crystal  system  theory  remark  result
amorphous phase of In-Ga-Zn-O with 1:4:1 cation stoichiometry  O atom (bonded to 1 In, 2 Ga and 1 Zn; 2.47 Å from the defect) at an O vacancy (charge +2; the missing O was bonded to 3 Ga; nearest metals Ga at 1.8 Å, Ga at 2.1 Å, Ga at 2.3 Å, In at 2.8 Å and Ga at 3.3 Å)  r²SCAN  not checked against measurements; a learned potential made the glass; includes a lasting rearrangement of the glass; without the cell's charged background, about 0.2 eV higher per unit of positive charge; with the core hole its sign may differ  initial-state ΔBE(O 1s) vs. the O mean in the defect-free film 0.64 eV; O 1s BE shift (initial state only, same atom, defective minus pristine) 0.59 eV
ZnMe2 adsorbed on Ir(111), with a quarter layer of O in fcc hollows (2×2)  coverage 0.98 per nm², reacted: split into ZnCH3 (on Ir) and CH3 (on Ir), 1 Zn-C bond opened  r2SCAN+rVV10  not checked against measurements  ΔE_ads, reactive, from the gas phase (exothermic < 0) -2.43 eV
am-InGaZnO₄  O atom (bonded to 1 In, 2 Ga and 1 Zn; 2.72 Å from the defect) at an O vacancy holding one H (charge +1; as H on metal; the missing O was bonded to 2 Ga and 1 Zn; nearest metals Zn at 2.2 Å, Ga at 2.2 Å, Ga at 2.4 Å, Zn at 2.8 Å and Ga at 3.2 Å)  r²SCAN  not checked against measurements; a learned potential made the glass; without the cell's charged background, about 0.2 eV higher per unit of positive charge; with the core hole its sign may differ  initial-state ΔBE(O 1s) vs. the O mean in the defect-free film 0.32 eV; O 1s BE shift (initial state only, same atom, defective minus pristine) -0.01 eV
the gas-phase dissociation GaMe(NH2)⁻ → Ga(NH2) + CH3⁻  -  ωB97M-V//ωB97X-D3(BJ)  not checked against measurements  ΔE_diss(0 K) 2.18 eV